Computed values

[hybrid DFT (HSE06)] monoclinic ZrO2 (space group P21/c), Sc_Zr–V_O pair, charge 0, spin 1/2, on the O site with 3 Zr at a mean 2.09 Å, about C1 symmetry, nucleus: Zr with 6 O at 2.04 to 2.26 Å, with the most spin: Voronoi atomic spin population ρ = 0.315 electrons, site-projected net spin of s character (PAW sphere) = 0.029 electrons, site-projected net spin of p character (PAW sphere) = 0.007 electrons, d-orbital spin population in the atom's PAW sphere = 0.123 electrons, atomic f spin population ρ_f (PAW sphere) = 0.001 electrons
[PBEsol on HSE06 geometries] 4H-SiC, complex of a fluorine dopant on a carbon site and a vanadium dopant on a silicon site, 4H polytype, charge 0, spin 1, on the hexagonal site of Si and the quasi-cubic site of C, about Cs symmetry, nucleus: F with 1 Si at 1.65 Å and 1 V at 1.95 Å, part of the defect, 1.95 Å from the atom with the most spin: Voronoi atomic spin population ρ = 0.059 electrons
[PBEsol on HSE06 geometries] zinc-blende SiGe (space group F-43m), Hg on Si's site, an ordered alloy, charge +1, spin 3/2, about Td symmetry, nucleus: Ge with 3 Si at 2.38 Å and 1 Hg at 2.59 Å, 2.59 Å from the atom with the most spin, mean of 4 alike (remark: the ground state is unsure; probably depends on the cell's size; sensitive to the k-mesh): Voronoi atomic spin population ρ = 0.172 electrons
[r2SCAN on HSE06 geometries] BN (space group F-43m), Si_B–V_N pair, charge 0, spin 1, about C3v symmetry, nucleus: Si with 3 N at 1.85 Å and 3 B at 2.18 Å, part of the defect and with the most spin: Voronoi atomic spin population ρ = 0.351 electrons
[PBEsol on HSE06 geometries] diamond-cubic Ge, Mn_Ge, at the measured lattice, charge -1, spin 2, about Cs symmetry, nucleus: Ge with 3 Ge at 2.43 to 2.44 Å and 1 Mn at 2.46 Å, 2.46 Å from the atom with the most spin: Voronoi atomic spin population ρ = 0.014 electrons
[r2SCAN on HSE06 geometries] ZrSiO4 (space group I41/amd), La_Zr–H_i pair, charge -1, spin 1/2, about C1 symmetry, nucleus: O with 1 Si at 1.60 Å and 2 Zr at 2.15 to 2.20 Å, 2.15 Å from the atom with the most spin (remark: this charge is never the stable one): Voronoi atomic spin population ρ = 0.036 electrons
[DD-PBE0 on HSE06 geometries] beta-Ga2O3, Hg_Ga, charge 0, spin 1/2, on the Ga site with 6 O at a mean 2.00 Å, about C1 symmetry, nucleus: Hg with 6 O at 2.10 to 2.40 Å, part of the defect and with the most spin: Voronoi atomic spin population ρ = 0.262 electrons
[r2SCAN on HSE06 geometries] C (space group Fd-3m), Re_C, charge +1, spin 1, about Td symmetry, nucleus: C with 4 C at 1.53 to 1.55 Å, 4.38 Å from the atom with the most spin, mean of 12 alike: Voronoi atomic spin population ρ = 0.000 electrons
[DD-PBE0 on HSE06 geometries] α-quartz SiO2 (space group P3221), Al on Si's site next to Sn on Si's site, charge +1, spin 1, about C1 symmetry, nucleus: Sn with 4 O at 1.87 to 2.05 Å, part of the defect, 2.05 Å from the atom with the most spin (remark: HSE06, which gave the structure, may spread the hole too far): Voronoi atomic spin population ρ = -0.006 electrons
[r2SCAN on HSE06 geometries] rutile SnO2 (space group P42/mnm), Ir on Sn's site, charge +2, spin 1/2, about D2h symmetry, nucleus: Sn with 6 O at 2.04 to 2.24 Å, 3.77 Å from the atom with the most spin, mean of 4 alike: Voronoi atomic spin population ρ = 0.003 electrons
[PBEsol on HSE06 geometries] wurtzite GaN (space group P63mc), Pt_Ga, charge +1, spin 1, about Cs symmetry, nucleus: Pt with 4 N at 1.99 to 2.11 Å, part of the defect and with the most spin (remark: the ground state is unsure): Voronoi atomic spin population ρ = 0.832 electrons
[DD-PBE0 on HSE06 geometries] ferroelectric orthorhombic HfO2, W_Hf, charge -1, spin 3/2, about C1 symmetry, nucleus: Hf with 7 O at 2.05 to 2.22 Å, 3.4 Å from the atom with the most spin (remark: the electron may be partly the host's own): Voronoi atomic spin population ρ = 0.006 electrons
[DD-PBE0 on HSE06 geometries] zinc-blende GaP (space group F-43m), Os_Ga, charge 0, spin 1/2, about C3v symmetry, nucleus: Os with 4 P at 2.27 to 2.30 Å, part of the defect and with the most spin: Voronoi atomic spin population ρ = 0.432 electrons
[r2SCAN on HSE06 geometries] HfSiO4 (space group I41/amd), Fe_Hf, charge 0, spin 3, about C1 symmetry, nucleus: Hf with 8 O at 2.07 to 2.29 Å, 3.83 Å from the atom with the most spin (remark: the ground state is unsure): Voronoi atomic spin population ρ = -0.010 electrons
[DD-PBE0 on HSE06 geometries] ordered Hf0.5Zr0.5O2 (space group Pc), Ta_Hf, polar orthorhombic phase, Hf and Zr in alternate (001) planes, charge -1, spin 1, about C1 symmetry, nucleus: Hf with 7 O at 2.05 to 2.22 Å, 3.48 Å from the atom with the most spin: Voronoi atomic spin population ρ = 0.011 electrons
[hybrid DFT (HSE06)] anatase TiO2 (space group I41/amd), Bi_Ti, charge 0, spin 1/2, about D2d symmetry, nucleus: Bi with 6 O at 2.11 to 2.18 Å, part of the defect and with the most spin (remark: this charge is never the stable one): Voronoi atomic spin population ρ = 0.224 electrons, site-projected net spin of s character (PAW sphere) = 0.257 electrons, site-projected net spin of p character (PAW sphere) = -0.025 electrons, d-orbital spin population in the atom's PAW sphere = -0.002 electrons
[hybrid DFT (HSE06)] sinoite (Si2N2O), P_Si–P_Si pair, charge +1, spin 1/2, about C1 symmetry, nucleus: P with 1 O at 1.50 Å and 3 N at 1.66 Å, part of the defect, 3.44 Å from the atom with the most spin (remark: this charge is never the stable one): Voronoi atomic spin population ρ = 0.013 electrons, site-projected net spin of s character (PAW sphere) = 0.002 electrons, site-projected net spin of p character (PAW sphere) = 0.008 electrons, d-orbital spin population in the atom's PAW sphere = 0.007 electrons
[hybrid DFT (HSE06)] beta-Si3N4 (space group P63/m), Hf on Si's site next to P on Si's site, charge 0, spin 1/2, about C1 symmetry, nucleus: Si with 4 N at 1.73 to 1.74 Å, 4.61 Å from the atom with the most spin (remark: this charge is never the stable one): Voronoi atomic spin population ρ = 0.020 electrons, site-projected net spin of s character (PAW sphere) = 0.007 electrons, site-projected net spin of p character (PAW sphere) = 0.010 electrons, d-orbital spin population in the atom's PAW sphere = 0.002 electrons
[hybrid DFT (HSE06)] MgO (space group Fm-3m), Tc on Mg's site, charge +3, spin 1, about D4h symmetry, nucleus: Tc with 6 O at 1.93 to 2.01 Å, part of the defect and with the most spin: Voronoi atomic spin population ρ = 1.550 electrons, site-projected net spin of s character (PAW sphere) = 0.007 electrons, site-projected net spin of p character (PAW sphere) = 0.005 electrons, d-orbital spin population in the atom's PAW sphere = 1.505 electrons, atomic f spin population ρ_f (PAW sphere) = 0.001 electrons
[DD-PBE0 on HSE06 geometries] α-Al2O3, Ru_Al, charge +1, spin 1, about C1 symmetry, nucleus: Ru with 6 O at 1.93 to 1.99 Å, part of the defect and with the most spin: Voronoi atomic spin population ρ = 1.598 electrons
[hybrid DFT (HSE06)] diamond cubic Si (space group Fd-3m), Au_Si–Fe_i pair, charge 0, spin 3/2, about Cs symmetry, nucleus: Fe with 9 Si at 2.40 to 2.91 Å and 1 Au at 2.56 Å, part of the defect and with the most spin: Voronoi atomic spin population ρ = 2.916 electrons, site-projected net spin of s character (PAW sphere) = 0.025 electrons, site-projected net spin of p character (PAW sphere) = 0.017 electrons, d-orbital spin population in the atom's PAW sphere = 2.839 electrons
[DD-PBE0 on HSE06 geometries] A-type La2O3, Y_La, charge -1, spin 1/2, about Cs symmetry, nucleus: La with 7 O at 2.37 to 2.90 Å, 3.73 Å from the atom with the most spin, mean of 2 alike (remark: the defect's images may have set the spin's place): Voronoi atomic spin population ρ = 0.074 electrons
[PBEsol on HSE06 geometries] cubic Y2O3, N_O–V_O pair, charge 0, spin 1/2, about C1 symmetry, nucleus: Y with 5 O at 2.22 to 2.30 Å, with the most spin: Voronoi atomic spin population ρ = 0.223 electrons
[hybrid DFT (HSE06)] rutile GeO2, Pt_Ge, charge +1, spin 1/2, about D2h symmetry, nucleus: Pt with 6 O at 1.91 to 1.95 Å, part of the defect and with the most spin: Voronoi atomic spin population ρ = 0.434 electrons, site-projected net spin of s character (PAW sphere) = 0.002 electrons, site-projected net spin of p character (PAW sphere) = 0.001 electrons, d-orbital spin population in the atom's PAW sphere = 0.430 electrons
[r2SCAN on HSE06 geometries] zinc-blende InP, Si_P, charge 0, spin 1/2, about Cs symmetry, nucleus: Si with 4 In at 2.55 to 2.65 Å, part of the defect and with the most spin (remark: sensitive to the k-mesh): Voronoi atomic spin population ρ = 0.213 electrons
[DD-PBE0 on HSE06 geometries] zinc-blende GaAs, As_Ga–Ga_As pair, charge -1, spin 1/2, about C3v symmetry, nucleus: Ga with 3 Ga at 2.39 Å and 1 As at 2.49 Å, part of the defect, 4.03 Å from the atom with the most spin (remark: this charge is never the stable one): Voronoi atomic spin population ρ = 0.034 electrons
[DD-PBE0 on HSE06 geometries] cubic In2O3, Ag_In, charge -1, spin 1/2, on the In site with 6 O at a mean 2.19 Å, about C2 symmetry, nucleus: Ag with 6 O at 2.12 to 2.52 Å, part of the defect and with the most spin: Voronoi atomic spin population ρ = 0.508 electrons
[hybrid DFT (HSE06)] wurtzite AlN (space group P63mc), Sc_Al–Ti_Al pair, charge 0, spin 1/2, about Cs symmetry, nucleus: Sc with 4 N at 2.03 to 2.09 Å, part of the defect, 3.12 Å from the atom with the most spin: Voronoi atomic spin population ρ = 0.030 electrons, site-projected net spin of p character (PAW sphere) = 0.002 electrons, d-orbital spin population in the atom's PAW sphere = 0.026 electrons